Task: estimate the HSE result for a lead substitutional on tin (site 2 of 2) in ordered Sn0.5Ge0.5O2 [Pmmm] (1/6 substitution) (remark: doubtful: it includes the strain energy of another functional's geometry).
Answer: substitutional energy 3.47 eV

Task: estimate the rVV10 result for an iodine substitutional on sulfur (site 1 of 5) in Sn3ZrS5Te3 [P3m1] (1/15 substitution).
Answer: substitutional energy -0.12 eV

Task: estimate the r²SCAN result for Ag substituting for Cu in CuAsO4 [I-4] (1 in 4).
Answer: substitutional energy 1.23 eV

Q: What does HSE give for a zirconium substitutional on tantalum in Sn4TaTi [I4/mcm] (1/4 substitution)?
A: The substitutional energy is -0.50 eV.

Task: estimate the MACE-MPA-0 (machine-learned potential) result for a selenium substitutional on iodine in NaICl2 [P63/mmc] (1/8 substitution).
Answer: substitutional energy 1.18 eV

Task: estimate the AM05 result for a palladium substitutional on molybdenum in gamma-MoC (1/18 substitution) (remark: doubtful: it includes the strain energy of another functional's geometry).
Answer: substitutional energy 3.32 eV

Task: estimate the SevenNet-l3i5 (machine-learned potential) result for Ir substituting for Ru in RuNi3Al4 [Cmmm] (1 in 4).
Answer: substitutional energy -0.36 eV

Task: estimate the r²SCAN result for a lutetium substitutional on scandium in AlAuScLi [F-43m] (1/8 substitution).
Answer: substitutional energy 0.21 eV

Q: What does PET-OMat-S (machine-learned potential) give for Ge substituting for Si in FeSi [Pm-3m] (1 in 16)?
A: The substitutional energy is 1.26 eV.

Q: What does r²SCAN give for an aluminum substitutional on tungsten in D019 Ir3W [P63/mmc] (1/6 substitution)?
A: The substitutional energy is -1.04 eV.

Task: estimate the HSE result for As substituting for Te (4-fold site) in K2Te5 [C2/m] (1 in 20) (remark: doubtful: it includes the strain energy of another functional's geometry).
Answer: substitutional energy 1.23 eV

Task: estimate the r²SCAN result for Sr substituting for Yb in MgYbGa4 [P-6m2] (1 in 6) (remark: doubtful).
Answer: substitutional energy 0.65 eV

Task: estimate the r²SCAN result for a silicon substitutional on nitrogen (next to 2 Ga and 2 In) in AlGa2In2N5 [Cm] (1/25 substitution).
Answer: substitutional energy 4.82 eV

Task: estimate the r²SCAN result for a phosphorus substitutional on nitrogen in WN2 [Fd-3m] (1/16 substitution).
Answer: substitutional energy 2.17 eV

Q: What does OFR2 give for a cadmium substitutional on aluminum (site 3 of 3) in Al5Ir4Nb [P4/mmm] (1/20 substitution) (remark: doubtful: it includes the strain energy of another functional's geometry)?
A: The substitutional energy is 2.65 eV.

Q: What does MACE-MPA-0 (machine-learned potential) give for an aluminum substitutional on platinum in PtLuAs [P63/mmc] (1/12 substitution)?
A: The substitutional energy is 0.69 eV.

Q: What does HSE give for Cu substituting for Ir in SrLaIr2Ga2 [P-3m1] (1 in 8)?
A: The substitutional energy is 0.87 eV.

Task: estimate the TPSS result for a mercury substitutional on aluminum (site 2 of 2) in Al2In3As2Sb3 [Cm] (1/6 substitution) (remark: doubtful: it includes the strain energy of another functional's geometry).
Answer: substitutional energy 0.67 eV

Q: What does rVV10 give for a sulfur substitutional on iodine (1-fold site) in TeI4 [P-1] (1/24 substitution)?
A: The substitutional energy is 1.48 eV.

Q: What does r²SCAN give for Ge substituting for Ta in GdTaO4 [P2/c] (1 in 4)?
A: The substitutional energy is 7.12 eV.

Q: What does HSE give for W substituting for Ta (next to 3 Mo and 11 Ta) in Ta6Mo [R-3m] (1 in 24)?
A: The substitutional energy is 0.08 eV.

Task: estimate the MACE-MPA-0 (machine-learned potential) result for an iron substitutional on platinum in PtHfSi [Pnma] (1/8 substitution).
Answer: substitutional energy 1.13 eV

Q: What does PET-OMat-S+D3(BJ) (machine-learned potential) give for a germanium substitutional on silicon in Li2SiO3 [Cmc21] (1/6 substitution)?
A: The substitutional energy is 3.51 eV.

Task: estimate the HSE06+D3(BJ) result for a selenium substitutional on antimony in tellurantimony (Sb2Te3) (1/14 substitution).
Answer: substitutional energy 1.31 eV